[DD-PBE0 on HSE06 geometries] 4H-SiC, C-on-Si antisite neighboring C-site Cl (C_Si–Cl_C), 4H polytype, charge 0, spin 1/2, on the hexagonal site of C and the quasi-cubic site of Si, about Cs symmetry, nucleus: Cl with 3 Si at 2.18 to 2.51 Å, part of the defect, 2.51 Å from the atom with the most spin (remark: the isotropic part lacks core polarization): isotropic ³⁵Cl hyperfine coupling a = 33.7 MHz, axial ³⁵Cl hyperfine coupling b (A∥ = a + 2b) = 2.65 MHz
[r2SCAN on HSE06 geometries] monoclinic ZrO2, O-site Cl neighboring O-site N (Cl_O–N_O), charge +3, spin 1/2, on the O site with 3 Zr at a mean 2.09 Å and the O site with 3 Zr at a mean 2.09 Å, about C1 symmetry, nucleus: Cl with 4 Zr at 2.45 to 2.97 Å and 3 O at 2.62 to 2.80 Å, part of the defect, 2.99 Å from the atom with the most spin (remark: the isotropic part lacks core polarization; in a test radical the isotropic part was over 25% off the all-electron value): isotropic ³⁵Cl hyperfine coupling a = 4.22 MHz, axial ³⁵Cl hyperfine coupling b (A∥ = a + 2b) = 1.34 MHz